Within DFT (r2SCAN), Mg3ZrRh2 (space group Amm2) is found to have an interband ε_2 at 3 eV of 16 and an interband ε_2 at 5 eV of 7.8.